interstitial H near the interface of Al2SiO5 on GaN(0001), 0.3 Å into the GaN from interface 2, the N face, (000-1), of GaN against Al2SiO5, bonded to 1 N at charge +1, bonded to 1 Si at charge -1 | TASK (remark: one site in one model; shallow levels aren't counted) | stable charge state at the VBM of GaN 1 e | q (E<sub>F</sub> at GaN CBM) -1 e
a-In–Ga–Zn–O with cation ratio In:Ga:Zn = 1:3:6, O atom (neighbours Ga at 1.82 Å (which has 4 O), Zn at 1.98 Å (4 O), In at 2.06 Å (4 O)), defect-free, melt-quenched sample 7 | r2SCAN meta-GGA (remark: not checked against measurements; a learned potential made the glass) | initial-state contribution to the O 1s binding energy shift from the average over O atoms in the defect-free film 0.15 eV
rhombohedral LaAlO3 (R-3c), Ge migration by the interstitial mechanism, path: the lowest for long-range travel along one line, charge +4 | r2SCAN meta-GGA (remark: rough, as the host's stress is far from linear; a rival form or path lies close; not checked against measurements) | pressure derivative of the migration barrier, dE_m/dP 5.2 Å3 | strain derivative of the migration barrier for biaxial strain in the (001) plane (tensile positive) -97 meV/% | minimum strain derivative of the migration barrier over orientations, uniaxial stress along [100] (tensile strain positive) -157 meV/% | maximum strain derivative of the migration barrier over orientations, uniaxial stress along [100] (tensile strain positive) 154 meV/%
α-cristobalite SiO<sub>2</sub>(101) slab terminated by 4.9 single Si–OH groups per nm² of surface, etch step H(g) → H (on the site's own Si), with the surface's Si-C parted (the first reaction of H• near the Si-O back bond of (*CH2)2(*O)SiF; CH2 in place of two of the site's O neighbours), 1.63 nm² surface cell | rev-vdW-DF2//r2SCAN+rVV10 (remark: r2SCAN+rVV10 missed its lab check on barriers; another bond may react more easily; semilocal DFT tends to lower or remove radicals' barriers) | E<sub>act</sub> (adsorbed reactants → TS) 0.58 eV | energy of the transition state with respect to the infinitely separated reactants 0.48 eV | reverse barrier height 0.38 eV
reaction Hf(N(CH3)2)2CpN* + H* → Hf(N(CH3)2)CpN* + HN(CH3)2* on Hf/N-terminated HfN(100) | r2SCAN+rVV10//rev-vdW-DF2 (remark: this method puts whole depositions too far uphill) | energy of reaction with all species adsorbed separately 0.54 eV
wurtzite ZnO (P63mc), Ag on Zn's site next to Sn on Zn's site, charge +2, spin 1/2, about C1 symmetry, nucleus: Zn with 4 O at 1.94 to 2.00 Å, 3.05 Å from the atom with the most spin | PBEsol on HSE06 geometries (remark: the isotropic part lacks core polarization) | ⁶⁷Zn isotropic hyperfine interaction A<sub>iso</sub> -6.90 MHz | Zn-67 anisotropic HFCC A<sub>dip</sub> (A∥ = A<sub>iso</sub> + 2A_dip) -2.02 MHz
amorphous In-Zn oxide (In:Zn = 2:1), O atom (bonded to 2 In and 1 Zn; 3.68 Å from the defect) at an O vacancy (charge +2; the missing O was bonded to 1 In and 3 Zn; nearest metals Zn at 1.9 Å, Zn at 2.3 Å, Zn at 2.4 Å, In at 2.5 Å and In at 3.3 Å) | r2SCAN meta-GGA (remark: not checked against measurements; a learned potential made the glass; without the cell's charged background, about 0.2 eV higher per unit of positive charge; with the core hole its sign may differ) | initial-state contribution to the O 1s binding energy shift from the average over O atoms in the defect-free film -0.72 eV | initial-state O 1s core-level binding energy shift relative to the same atom in the defect-free structure -0.07 eV
fluorinated bixbyite In<sub>2</sub>O<sub>3</sub>(111) with 3.4 F/nm², ligand transfer F* + AlCl(CH3)2 → CH3* + AlFCl(CH3), which hands CH3 to a top In atom (originally bonded to 3 O and 3 F; already with 2 CH3 in place of as many F; already 2.7 Å from its original site), 1.78 nm² surface cell | rev-vdW-DF2//r2SCAN+rVV10 (remark: r2SCAN+rVV10 missed its lab check on barriers; other bonds change too; the barrier may be largely the molecule's release from another site) | barrier for the reverse step, starting from the adsorbed products 1.27 eV
hydroxylated hexagonal La<sub>2</sub>O<sub>3</sub>(0001) (10.0 OH/nm²), surface O atom (bonded to 4 La; 3.4 Å below the adsorbate-free surface's top heavy atom) beside reacted ClF3 (split into ClF2 (on La) and F (on La)), 0.83 nm⁻² coverage | HSE06 ΔSCF on r2SCAN+rVV10 geometries (remark: its lab check passed, but had no case like this; one of several forms of this termination; the surface is metastable, as it has a lower form; other products may be lower; a little less sure, as it converged slowly) | binding energy E<sub>b</sub> of the oxygen 1s level with respect to the vacuum level of the surface without adsorbates (calibrated to one measured line) 531.70 eV
sapphire (aluminum(III) oxide), Au substitutional on Al, charge -1, spin 1/2, about C1 symmetry, nucleus: O with 3 Al at 1.80 to 1.94 Å and 1 Au at 2.05 Å, 2.05 Å from the atom with the most spin | DD-PBE0 on HSE06 geometries | ¹⁷O isotropic hyperfine coupling constant -50.8 MHz | ¹⁷O anisotropic HFCC A<sub>aniso</sub> (A∥ = A<sub>iso</sub> + 2A_aniso) -20.5 MHz | net spin within the atom's Voronoi cell 0.111 electrons
Zr substituting for Ti in amorphous Ru<sub>50</sub>Ti<sub>50</sub>, mean of the per-site values | r2SCAN meta-GGA (remark: this method missed its lab check; a learned potential made the glass; some hops don't start from their lowest state; only 1 site gave a value; sites were chosen for an easy hop of the host's atom) | ΔQ relative to Ti self-diffusion (ΔE<sub>m</sub> − E<sub>b</sub>, vacancy mechanism, E<sub>b</sub> > 0 for attraction) -0.68 eV
adsorbate-free GaSb(110), reaction Ga(C2H5)3(g) → Ga(C2H5)2* + C2H5* (dissociative adsorption; Ga(C2H5)2 goes to the Sb atom and C2H5 to the Ga atom) at two bonded surface atoms (bare Ga and bare Sb), 1.58 nm² surface cell | transition-state theory on rev-vdW-DF2//r2SCAN+rVV10 (remark: r2SCAN+rVV10 missed its lab check on barriers) | base-10 logarithm of the rate constant (s⁻¹) at 400 °C, with the adsorbed state as the initial state 9.1 | base-10 logarithm of the rate constant (s⁻¹) at 550 °C, with the adsorbed state as the initial state 9.6 | base-10 logarithm of the rate constant (s⁻¹) at 700 °C, with the adsorbed state as the initial state 10.0
amorphous Ga-Zn oxide (Ga:Zn = 2:1), Ga atom (bonded to 4 O; 3.01 Å from the defect) at interstitial H (charge -1; as a hydroxyl; nearest metals Ga at 2.5 Å, Zn at 2.5 Å, Zn at 2.5 Å, Ga at 3.0 Å and Ga at 3.0 Å) | r2SCAN meta-GGA (remark: not checked against measurements; a learned potential made the glass; metals trap two of the electrons; includes a lasting rearrangement of the glass; without the cell's charged background, about 0.2 eV higher per unit of positive charge; with the core hole its sign may differ) | initial-state contribution to the Ga 1s binding energy shift from the average over Ga atoms in the defect-free film 0.03 eV | initial-state Ga 1s core-level binding energy shift relative to the same atom in the defect-free structure 0.23 eV
gas-phase dissociative ionization e⁻ + BMe3(OMe2) → BMe3 + Me2O⁺ + 2 e⁻ | CCSD(T)//ωB97X-D3(BJ) (remark: not checked against measurements) | minimum energy thermochemically required for the reaction at 0 K 10.15 eV
a-In–Ga–Zn–O with cation ratio In:Ga:Zn = 1:4:1, O atom (neighbours Ga at 1.83 Å (which has 4 O), Ga at 1.90 Å (4 O), Zn at 2.00 Å (4 O); 2.4 Å from the defect) at an O vacancy (charge +2; the missing O was bonded to 2 Ga and 1 Zn; nearest metals Ga at 2.3 Å, Zn at 2.4 Å, Ga at 2.6 Å, Ga at 3.5 Å and Ga at 3.6 Å), broadening width 1 eV, energies corrected to reproduce the experimental peak in ZnO | r2SCAN with a full core hole (remark: not checked against measurements; a learned potential made the glass) | O K-edge absorption intensity at the top of peak 1 of 4 (as a cross section) 1.15 Mb | cross section at the 2nd of 4 maxima in the O K-edge NEXAFS 0.88 Mb | oxygen K-edge X-ray absorption cross section at peak 3 of 4 0.45 Mb | photoabsorption cross-section σ at O K-edge peak 4 of 4 0.43 Mb
amorphous ternary oxide containing indium and gallium in a mole ratio of 1 to 5, O atom (neighbours Ga at 1.84 Å (which has 4 O), Ga at 1.89 Å (4 O), In at 2.10 Å (6 O)), non-defective cell, melt-quench realization 2, spectrum broadened by 1 eV, photon energies calibrated using the experimental ZnO peak | LAK with a full core hole on r2SCAN geometries (remark: not checked against measurements; a learned potential made the glass) | O K-edge absorption intensity at the top of peak 1 of 3 (as a cross section) 1.07 Mb | cross section at the 2nd of 3 maxima in the O K-edge NEXAFS 0.87 Mb | oxygen K-edge X-ray absorption cross section at peak 3 of 3 0.39 Mb
diamond cubic Si (Fd-3m), Au on Si's site next to Sb on Si's site, charge 0, spin 1, about C3v symmetry, nucleus: Au with 3 Si at 2.39 to 2.40 Å and 1 Sb at 2.62 Å, part of the defect and with the most spin | DD-PBE0 on HSE06 geometries (remark: the ground state is unsure) | net spin within the atom's Voronoi cell 0.342 electrons
W2N (fcc metal with ordered N in half of its octahedral holes)(001) / hcp Ru(0001) junction, lower crystal first, 5:15 ratio of surface cells, max. strain 1.8%, 4° between close-packed directions of adjacent crystals | r2SCAN + Landauer transport (remark: this method missed its lab check on sharp joins of pure metals; an idealized interface; may not be converged; it has moments that may be an artifact) | RA 1.74 fΩ m² | average interface reflection coefficient for electrons coming from the W<sub>2</sub>N below 48.5 % | mean electron reflection probability for incidence from the upper Ru 78.5 % | Landauer conductance per unit area 0.3650 ×10¹⁵ S/m²
amorphous Al<sub>2</sub>O<sub>3</sub>/amorphous InGaZnO<sub>4</sub> heterostructure, Al atom (bonded to 3 O at 1.68 to 1.74 Å and 1 S at 2.21 Å; bonded to the added S; 2.2 Å into the amorphous Al2O3 from the interface) at an O vacancy with added S (charge 0; 0.3 Å into the amorphous Al2O3 from the interface) in a stack | PBEsol ΔSCF on HSE06 geometries (remark: atoms' shifts narrowly missed their lab check; one small model of the interface; includes a wider rearrangement of the stack; the frozen core made Al's shifts 12% off in test molecules) | Al 2p CLS vs. the same atom with the defect absent -0.30 eV | initial-state part of the defect-induced Al 2p BE shift (same atom, with vs. without the defect) -0.07 eV | screening part of the defect-induced Al 2p core-level shift (same atom, with vs. without the defect) -0.23 eV
fluorinated (-111)-oriented slab of monoclinic ZrO<sub>2</sub> with 18.0 × 10¹⁴ fluorine atoms per cm², reaction ZrCl3* + F* + SiCl4(g) → ZrCl4* + SiFCl3(g) at a top Zr atom (originally bonded to 6 F; already out on the surface, 6.4 Å from its lattice site), after surface restructuring, in a cell of 1.33 nm² | rev-vdW-DF2//r2SCAN+rVV10 (remark: not checked against measurements; a state may be metastable; the surface has many rebuilt forms, and lower ones may exist; the surface is metastable, as it has a lower form) | ΔE<sub>uptake</sub> of the ligand 0.03 eV
Ge(111):H (1 H per top Ge), etch step (*Ge)GeH2F + H2O(g) → *GeH + GeH2F(OH)(g) (H2O breaking the last Ge-Ge back bond), 1.25 nm² surface cell | HSE06-D3(BJ)//r2SCAN+rVV10 with a CCSD(T) cluster correction (remark: r2SCAN+rVV10 missed its lab check on barriers) | E<sub>act</sub> (adsorbed reactants → TS) 1.75 eV | energy of the transition state with respect to the infinitely separated reactants 1.48 eV | ΔE‡_rev (adsorbed products → TS) 1.40 eV | largest forward energy span between any two states of the reaction profile, including desorption 1.75 eV
oxygen-doped 4H-SiC (P6_3mc) containing 3.0×10²¹ cm⁻³ of substitutional O_C (6.25% of that sublattice), periodic array of neutral dopants, hexagonal site beside 4 Si, at the undoped r2SCAN lattice, site symmetry m, no SOC | r2SCAN meta-GGA (remark: not checked against measurements; the structure may be peculiar to so small a cell; another form is close in energy, and other methods may prefer it; the conduction band edge is ill-defined) | change in energy on doping of the lowest level arising from the conduction band edge splitting -2.505 eV | spectral weight carried by the lowest level arising from the conduction-band-edge splitting 9 % | shift with doping of the next-to-lowest level of the split conduction band minimum (CBM) -0.214 eV | unfolding weight of the second CBM sublevel in order of increasing energy 19 % | ΔE on doping (3rd-lowest sublevel of the split CB edge) 0.104 eV | spectral weight of the third-lowest level of the split bottom of the conduction band 44 %
aqueous Si-Si bond oxidation by H<sub>2</sub>O<sub>2</sub> with added NH<sub>3</sub> in the Si(SiH<sub>3</sub>)<sub>2</sub>F-SiH<sub>3</sub> cluster used to model silicon, 3 extra explicit H2O, preassociated etchant at 1 mol/L, multistep oxidation | ωB97M-V/C-PCM//B3LYP-D4 (remark: this method missed its lab check) | ΔG(separated reactants → reactant complex) at 25 °C 27.5 kJ mol⁻¹ | free energy ΔG of the reaction intermediate referenced to infinitely separated reactants (adduct, 25 °C) 7.5 kJ mol⁻¹ | G(TS2) − G(separated reactants) for Si–O bond making, Si–Si and O–O bond breaking and H transfer at 25 °C 37.9 kJ mol⁻¹ | Gibbs free energy of the product complex relative to the separated reactants at 25 °C -497.3 kJ mol⁻¹
Y/Hf(0001) (single adatom) | transition-state theory on RPBE with PBEsol's prefactor (remark: the same calculation in r2SCAN+rVV10 missed its lab check on barriers; the slab's magnetism may be an artefact) | hop frequency per pathway in the easiest direction at 25 °C 5.2e+10 s⁻¹
one nitrogen atom introduced into the amorphous W<sub>2</sub>C structure, mean of the per-cell values | r2SCAN meta-GGA (remark: not checked against measurements; a most stable site has a host atom moved to another place, and a lower one may have been missed; the chain of hops may not join up in DFT; a learned potential made the glass) | quantum zero-point correction to the diffusion activation energy -0.03 eV
Si(ads) on Ru(0001) predosed with Si to 12.6 atoms per nm², surface cell area 1.59 nm² | rev-vdW-DF2 (remark: this method missed its lab check on clean surfaces; the layer has a lower arrangement that the search missed; the search may have missed a lower arrangement of the layer; the clean surface's cell may differ in width) | coverage-induced change in adsorption energy from the clean surface (positive if weaker) 0.42 eV
cubic AlSc (Pm-3m, no. 221), Sn substitutional on Al, element-rich limits at μ<sub>i</sub> = μ<sub>i</sub>(pure element) or where a vacancy formation energy reaches zero, other compounds neglected | RPBE on r2SCAN geometries (remark: not checked against measurements) | Sn impurity formation energy in the Sc-rich limit, referenced to bulk Sn -0.71 eV | Sn impurity formation energy in the Al-rich limit, referenced to bulk Sn 0.15 eV
initially bare 4H-SiC(11-20) slab + 3.7 F nm⁻², 1.07 nm² surface cell | rev-vdW-DF2//r2SCAN+rVV10 (remark: r2SCAN+rVV10 missed its lab check on level shifts) | ΔE<sub>vac</sub> vs. the unmodified surface (referenced to the potential deep in the slab) 0.67 eV
Ru on W's site beside an adatom of H in free-standing monolayer 2H-WSe2 | r2SCAN+rVV10 (remark: the same atoms are lower as another defect; not checked against measurements) | E<sub>bind</sub> for neutral defects (isolated defects minus complex) 1.35 eV
the aqueous conversion of [Co(C2HO4)(H2O)5]²⁺ (octahedral, singlet, ligand bound by 1 carboxyl O, protonated at carboxyl O) to [Co(C2H2O4)(OH)(H2O)3]²⁺ (octahedral, quintet, ligand bound by 2 carboxyl O, protonated at carboxyl O ×2), balanced by liquid water; ligand, in any protonation state: oxalate | LC-ωPBE-D3(BJ)/SMD//B3LYP-D4 with no outer waters (remark: not checked against measurements) | ΔG⦵ at 25 °C 42.2 kJ mol⁻¹
elementary step HfF<sub>4</sub>* + H* → HfF<sub>3</sub>* + HF* on HfSi(210) with Si termination (b < c < a setting) | optB88-vdW//rev-vdW-DF2 (remark: this method puts whole depositions too far uphill) | energy of reaction with all species adsorbed separately 1.87 eV
SiN(C(CH<sub>3</sub>)(NCH<sub>3</sub>))(CH<sub>3</sub>) on CoSi<sub>2</sub>(110) with mixed Co–Si termination | rev-vdW-DF2 (remark: this method missed its lab check) | ΔE<sub>f</sub> [CH<sub>4</sub>(g)/NH<sub>3</sub>(g)/SiH<sub>4</sub>(g)/H<sub>2</sub>(g) reference] 2.27 eV